Computed values

aluminum monophosphide, two-dimensional crystal
functional: revPBE+D3(BJ)
average in-plane Young's modulus of the sheet: 57.03 N/m

ZrHfSi2O8 (space group I-4m2)
functional: PBEsol
cell length a: 6.590 Å
length of lattice vector c: 5.973 Å